Ga vacancy near the interface of Si3N4 on the polar faces of Al0.25Ga0.75N, 3.9 Å deep in Al0.25Ga0.75N from interface 2, the N-polar (000-1) face of Al0.25Ga0.75N in contact with Si3N4, 4-fold N coordinated | hybrid DFT (HSE06) (remark: one site in one model; the defect moves or rebonds away from this site; this method missed its lab check) | (+4/+3) charge transition level above the VBM of Al0.25Ga0.75N 0.28 eV | E_CBM(Al0.25Ga0.75N) − ε(+4/+3) 3.44 eV | (+4/+3) charge transition level above the VBM of amorphous Si3N4 -0.15 eV | (+4/+3) charge transition level below the CBM of amorphous Si3N4 4.60 eV | (+3/+1) charge transition level above the VBM of Al0.25Ga0.75N 1.02 eV | E_CBM(Al0.25Ga0.75N) − ε(+3/+1) 2.71 eV